We ran LDA on HgMg3Te4 (Pm) and found that its CBM effective mass is 0.11 m_0.
When NaIn2Br3 (Immm) is calculated with BLYP, the CBM effective mass is 0.49 m_0.
When HfMg4SiO8 (F-43m) is calculated with PBEsol, the CBM effective mass is 0.38 m_0.
We ran r2SCAN on Zn3CdO4 (P-43m) and found that its CBM effective mass is 0.13 m_0.